Simulation summary

According to r2SCAN+rVV10, tetragonal Mn4Sr2SbP3 in P4mm, No. 99 has a mean atomic volume of 20.9 A^3/atom.

At the DFT (r2SCAN) level, rhombohedral Co8Nb3Hf in R3m, No. 160 shows a mean atomic volume of 13.1 A^3/atom.